Simulation summary

- Pt₃PdBa₄ (Pmm2, orthorhombic): DFT-r2SCAN Pd–Pt nearest-neighbor distance 2.83 Å, nearest-neighbour Pt–Pt distance 2.91 Å, Ba–Pt nearest-neighbor distance 3.28 Å
- SnSr₂Sb₂ (P4/mbm, tetragonal): r2SCAN+rVV10 nearest-neighbour Sb–Sb distance 2.99 Å, Sn–Sb nearest-neighbor distance 3.26 Å, Sr–Sb nearest-neighbor distance 3.30 Å
- MnZnN (Cm, monoclinic): DFT-r2SCAN Mn–N nearest-neighbor distance 1.88 Å, Zn–N nearest-neighbor distance 1.95 Å
- ordered Cr₂Ge₀.₅Si₀.₅C (P6̄m2, hexagonal): DFT-r2SCAN Cr–C nearest-neighbor distance 2.00 Å, Cr–Si nearest-neighbor distance 2.53 Å, Cr–Ge nearest-neighbor distance 2.62 Å
- V2Pd3Pt (Pmm2): DFT-r2SCAN nearest-neighbour Pd–Pd distance 2.69 Å, V–Pt nearest-neighbor distance 2.69 Å, V–Pd nearest-neighbor distance 2.70 Å, Pd–Pt nearest-neighbor distance 2.72 Å
- Au₂Ba₅O₂ (C2/m, monoclinic): r2SCAN+rVV10 Ba–O nearest-neighbor distance 2.48 Å, Ba–Au nearest-neighbor distance 3.23 Å
- Y₃SbS₂ (P3̄m1, trigonal): DFT-r2SCAN Y–S nearest-neighbor distance 2.81 Å, Y–Sb nearest-neighbor distance 3.02 Å
- Np₃YK₄Se₈ (R3̄m, rhombohedral): r2SCAN+rVV10 Y–Se nearest-neighbor distance 2.90 Å, Np–Se nearest-neighbor distance 2.95 Å, K–Se nearest-neighbor distance 3.28 Å
- ZrTl₂Se₃ (P2₁/m, monoclinic): r2SCAN+rVV10 Zr–Se nearest-neighbor distance 2.59 Å, Tl–Se nearest-neighbor distance 3.08 Å
- Pd₆ScLi₅ (Cmmm, orthorhombic): DFT-r2SCAN Li–Pd nearest-neighbor distance 2.57 Å, Sc–Pd nearest-neighbor distance 2.65 Å
- Sr3Pt3Ga8 (C2/m): DFT-r2SCAN Pt–Ga nearest-neighbor distance 2.56 Å, Sr–Ga nearest-neighbor distance 3.07 Å
- InMgSc₂C (P4/mmm, tetragonal): DFT-r2SCAN Mg–C nearest-neighbor distance 2.23 Å, Sc–C nearest-neighbor distance 2.27 Å, Sc–In nearest-neighbor distance 3.18 Å
- La4Ag3O4S4 (I-42m): DFT-r2SCAN La–O nearest-neighbor distance 2.37 Å, Ag–S nearest-neighbor distance 2.60 Å
- RhIr3Si4 (Pm): DFT-r2SCAN Rh–Si nearest-neighbor distance 2.39 Å, Ir–Si nearest-neighbor distance 2.40 Å
- Ba3Cu17AgP6 (C2/m): DFT-r2SCAN Cu–P nearest-neighbor distance 2.28 Å, nearest-neighbour Cu–Cu distance 2.47 Å, Cu–Ag nearest-neighbor distance 2.66 Å, Ba–P nearest-neighbor distance 3.36 Å
- V4MoFe3 (Pmmm): DFT-r2SCAN V–Fe nearest-neighbor distance 2.54 Å, V–Mo nearest-neighbor distance 2.57 Å
- Ta₂CaLi₂O₇ (I4/mmm, tetragonal): DFT-r2SCAN Ta–O nearest-neighbor distance 1.88 Å, Li–O nearest-neighbor distance 2.05 Å, Ca–O nearest-neighbor distance 2.68 Å
- Pd₄La₂Si₃P (P4mm, tetragonal): DFT-r2SCAN Si–P nearest-neighbor distance 2.33 Å, nearest-neighbour Si–Si distance 2.40 Å, Pd–Si nearest-neighbor distance 2.46 Å, La–P nearest-neighbor distance 3.19 Å, La–Si nearest-neighbor distance 3.23 Å
- Fe₄Sc₃Ge₄ (Immm, orthorhombic): DFT-r2SCAN nearest-neighbour Fe–Fe distance 2.42 Å, Fe–Ge nearest-neighbor distance 2.43 Å, Sc–Ge nearest-neighbor distance 2.80 Å
- ReKF₅ (C2/c, monoclinic): DFT-r2SCAN Re–F nearest-neighbor distance 1.93 Å, K–F nearest-neighbor distance 2.58 Å
- Ba₂As₃O₆Br (P2₁/m, monoclinic): DFT-r2SCAN As–O nearest-neighbor distance 1.70 Å, Ba–O nearest-neighbor distance 2.60 Å, Ba–Br nearest-neighbor distance 3.41 Å
- ordered Sc₃SiSe₁.₅S₀.₅ (C2/m, monoclinic): DFT-r2SCAN Sc–Si nearest-neighbor distance 2.61 Å, Sc–S nearest-neighbor distance 2.66 Å, Sc–Se nearest-neighbor distance 2.75 Å
- Ga₂InRh₅Y₂ (P4/mbm, tetragonal): DFT-r2SCAN Rh–Ga nearest-neighbor distance 2.47 Å, Rh–In nearest-neighbor distance 2.79 Å, Y–Ga nearest-neighbor distance 2.80 Å
- AgCuZrMg (F4̄3m, cubic): DFT-r2SCAN Mg–Ag nearest-neighbor distance 2.84 Å, Mg–Cu nearest-neighbor distance 2.84 Å, Zr–Cu nearest-neighbor distance 2.84 Å